HgMn₃Te₄(0 0 1) surface (P4̄m2) by r2SCAN+rVV10 (remark: may be polar) → surface energy γ 1.05 J/m²
Fe₃As(101̄0) surface (P6₃/mmc) by r2SCAN meta-GGA → surface energy γ 1.05 J/m²
CrRu₄Ga₂Al(1 1 6) surface (I4/mmm) by r2SCAN meta-GGA → surface energy γ 2.33 J/m²
AgSbSe (P21/c), (100) surface by r2SCAN+rVV10 → surface energy γ 0.34 J/m²
Cr₃GaC(1 3 0) surface (Cmcm) by r2SCAN meta-GGA → surface energy γ 1.75 J/m²
Pd₆Se(1 0 1) surface (Pnma) by r2SCAN meta-GGA → surface energy γ 1.12 J/m²
CdBeSe₂(2 1 0) surface (Pna2₁) by r2SCAN meta-GGA → surface energy γ 0.39 J/m²
Pd₂TiO₆(1 0 0) surface (P2/m) by r2SCAN meta-GGA (remark: may be polar) → surface energy γ 1.38 J/m²
Ti₂Mn₃Al(0 2 1) surface (C2/m) by r2SCAN meta-GGA → surface energy γ 1.82 J/m²
Li₅NbP₃(1 0 1) surface (Imm2) by r2SCAN meta-GGA → surface energy γ 0.57 J/m²
Nb₆BeSn(1 0 0) surface (Pm3̄) by r2SCAN meta-GGA → surface energy γ 1.96 J/m²
Mn₅PdPt₄(1 1 1) surface (P4/m) by r2SCAN meta-GGA → surface energy γ 1.97 J/m²
GeSe₂S(1 0 1) surface (Pna2₁) by r2SCAN meta-GGA → surface energy γ 0.33 J/m²
FeSc₂AlO₆(101̄0) surface (P6̄m2) by r2SCAN+U → surface energy γ 1.26 J/m²
LaNi₆Cr₇O₁₈(101̄0) surface (R3̄) by r2SCAN meta-GGA → surface energy γ 1.84 J/m²
MgSb₂S₄(1 0 1) surface (C2/m) by r2SCAN+rVV10 → surface energy γ 0.34 J/m²
ZnCoSe₂(1 0 1) surface (P4̄m2) by r2SCAN+rVV10 (remark: may be polar) → surface energy γ 0.78 J/m²
Mn3Pd4In (Pmma), (210) surface by r2SCAN meta-GGA → surface energy γ 1.46 J/m²
NaAgSn₂F₁₀·2H₂O(1 0 1̄) surface (C2/m) by r2SCAN meta-GGA (remark: may be polar) → surface energy γ 0.27 J/m²
γ-In2Se3 (P61), (0001) surface by r2SCAN+rVV10 (remark: perhaps lowered by a distortion) → surface energy γ 0.37 J/m²
CaMoO₃(0 1 0) surface (Pnma) by r2SCAN meta-GGA → surface energy γ 1.33 J/m²
Ta₂Mn₃Co(011̄5) surface (R3̄m) by r2SCAN meta-GGA → surface energy γ 2.76 J/m²
TaNb4Ni4P4 (I4/m), (211) surface, no spin by r2SCAN meta-GGA → surface energy γ 2.39 J/m²
Na₄CdOF₄(1 1 2) surface (P4/mmm) by r2SCAN meta-GGA → surface energy γ 0.57 J/m²